First-principles data

With r²SCAN+rVV10, we obtain for S solute at the Ru(0001)∥BLG coincidence-lattice interface (1 solute atom/0.82 nm², supercell matching 13:16 surface cells, rotation θ = 13.9°, ε(graphene) = -1%, -1%) (remark: not checked against measurements; an idealized interface, with no sites tried inside the graphene) a free-surface segregation energy from a substitutional site in bulk Ru (negative if bound) (solute on the graphene fracture surface) of 0.67 eV.
With r²SCAN+rVV10//rev-vdW-DF2, we obtain for the reaction Ru(CH2CHCHCH2)(PhEt)* → Ru(cyclo[C(CH2CH2)CHCHCHCHCH])(CH2CHCHCH2)* + H* on Ru(10-15) precovered with 5.9 CO per nm² (1.69 nm² cell, PhEt: ethylbenzene) (remark: the same calculation in rev-vdW-DF2 missed its lab check on clean surfaces' barriers; an adsorbed state may be short-lived) a barrier height from the adsorbed reactant to the transition state of 1.07 eV.
Calculations on the (Sr_La + Va_O) complex in hexagonal La₂O₃ (space group P3̄m1, #164) (charge 0, spin 1/2, on the O site with 6 La at a mean 2.73 Å, about Cs symmetry, nucleus: La with 7 O at 2.36 to 2.72 Å, 6.18 Å from the atom with the most spin) with DD-PBE0 on HSE06 geometries (remark: the isotropic part lacks core polarization) yield a ¹³⁹La isotropic hyperfine coupling constant of 11.7 MHz and an anisotropic ¹³⁹La hyperfine coupling constant b (A∥ = a + 2b) of 0.20 MHz.
With r²SCAN molecular dynamics, we obtain for the recoil ejection of HfF from the surface of clean amorphous HfO₂ after replacing O with 2 F at 7.5 nm⁻² (single trajectory, recoil energy 8.571 eV, whole HfF group kicked along the outward surface normal, 6 Hf–F bonds to the surface, group's Hf atom 1.82 Å below the topmost atom, 1.19 nm² cell, 0 K) (remark: may be off, as the trajectory didn't conserve energy well; a learned potential made the glass) a potential energy change at 20.04 fs of 1.31 eV, a potential energy change at 41.04 fs of 3.06 eV, a potential energy change at 69.59 fs of 4.30 eV, a potential energy change at 119.34 fs of 5.58 eV, a potential energy change at 179.34 fs of 5.70 eV and a potential energy change at 248.34 fs of 6.21 eV.
Calculations on Cu_In at the P-core Lomer edge dislocation in InP (space group F4̄3m, #216) (Burgers vector 1/2⟨110⟩, line along ⟨110⟩, glide plane (001), core structure: 5/7 ring, one defect per 16.7 Å of line) with HSE06 on r²SCAN geometries (remark: the same calculation in r2SCAN missed its lab check in Si; includes the potential of a charged line, which depends on the cell; the crystal between the cell's cores is strongly sheared) yield an Eb to the dislocation (Eb > 0 attractive), EF − E_VBM = 0.44 eV of 1.10 eV and an Eb to the dislocation (Eb > 0 attractive), EF − E_VBM = 0.91 eV of 0.85 eV.
Calculations on In–As bond scission in InCl₂(H₂O)-AsH₂, a molecular model of InAs, via acidic hydrolysis with H₃O⁺ in water (extra explicit H2O: 3, etchant: 1 mol/L, reaction type: hydrolysis) with ωB97M-V/SMD//B3LYP-D4 (remark: this method missed its lab check; the metal has fewer neighbors than in many solids, so may react far more easily than its film; the metal may hold too few waters; ωB97M-V's barriers on metals are below measured ones) yield a base-10 logarithm of the per-bond Eyring rate in s⁻¹ at 25 °C and an etchant concentration of 1 mol L⁻¹ of 0.2.
With r²SCAN, we obtain for Ti on In's site next to a vacancy of In in bixbyite In2O3 (space group Ia-3) (on the In site with 6 O neighbours at a mean 2.18 Å and the In site with 6 O neighbours at a mean 2.19 Å, net spin 1 μB at charge -1 and 0 μB at charge -2, in a metastable form at charge -1) (remark: one charge is never the lowest (negative U); the host also self-traps holes; such values missed their lab check) an emission linewidth at 0 K for hole capture by the -2 charge state of 0.31 eV.
With PBEsol + harmonic transition-state theory on rescaled r²SCAN geometries and vibrations, we obtain for Cl migration by the interstitial mechanism in Ti5Si3 (space group P63/mcm) (in the fastest direction, along [001], under 1 bar each of HCl and H2, as if the solution stayed dilute and no compound formed) (remark: not checked against measurements; one saddle of the network is mostly a move of host atoms, with an assumed prefactor; beyond the dilute limit, so only a formal value) a common logarithm of the permeability coefficient in atoms per metre per second at 100 °C of -9.3, a common logarithm of the permeability coefficient in atoms per metre per second at 400 °C of 2.1 and a common logarithm of the permeability coefficient in atoms per metre per second at 800 °C of 7.5.